Computed values

| Compound | Case | Theory | Remark | Mean Bader charge on the bonded Si neighbors before the kick [e] |
|---|---|---|---|---|
| HF-modified H:Si(100)-(2×1) (3.4 added HF/nm², originally one H per dimer atom) | recoil ejection of H from the surface, T = 0 K, cell area A = 1.18 nm², outward recoil ⊥ surface, H bound to 1 surface Si, height −1.92 Å relative to the topmost atom | r²SCAN | Bader's method divides the host's own bonds unreliably | 0.58 |